DFT results

Calculations on trigonal Mg₃₂TaNb₁₅O₇₂ [P3, No. 143] with DFT (r2SCAN) yield a magnetization M of 0.00 μB/atom. With hybrid DFT (HSE06), we obtain for triclinic Ba₃Sb₂O₆ [P-1, No. 2] a magnetization M of 0.00 μB/atom.